Simulation summary

AlGa<sub>6</sub>La<sub>2</sub> (P-3m1, #164) by r2SCAN => first-step mass gain due to Mg uptake 1.5 %
CrNi<sub>2</sub>S<sub>4</sub> (Imma, #74) by r2SCAN+rVV10 => first-step mass gain due to Mg uptake 4.1 %
Os<sub>2</sub>La<sub>5</sub>O<sub>12</sub> (C2/m, #12) by r2SCAN => first-step mass gain due to Mg uptake 0.8 %
Ga<sub>3</sub>Y (P6<sub>3</sub>/mmc, #194) by r2SCAN => first-step mass gain due to Mg uptake 1.6 %
La<sub>8</sub>Ge<sub>5</sub>S (I-4, #82) by r2SCAN => first-step mass gain due to Mg uptake 1.1 %
Ca2YO3 (Immm) by r2SCAN => first-step mass gain due to Mg uptake 3.7 %
Zr2B (R-3m) by r2SCAN => first-step mass gain due to Mg uptake 18.9 %
Al<sub>5</sub>Cu<sub>2</sub>Dy (Immm, #71) by r2SCAN => first-step mass gain due to Mg uptake 2.3 %
cubic perovskite PaBaO<sub>3</sub> by r2SCAN => first-step mass gain due to Mg uptake 29.2 %
Ti<sub>2</sub>Se (P6<sub>3</sub>/mmc, #194) by r2SCAN => first-step mass gain due to Mg uptake 4.0 %
AgIr<sub>5</sub>La<sub>8</sub> (I-4, #82) by r2SCAN => first-step mass gain due to Mg uptake 1.7 %
Cd<sub>8</sub>Ni<sub>4</sub>Na (I4/mmm, #139) by r2SCAN => first-step mass gain due to Mg uptake 3.3 %
Hg<sub>3</sub>Li<sub>4</sub>Sb (Im-3m, #229) by r2SCAN+rVV10 => first-step mass gain due to Mg uptake 1.3 %
ZrB (R-3m, #166) by r2SCAN => first-step mass gain due to Mg uptake 11.9 %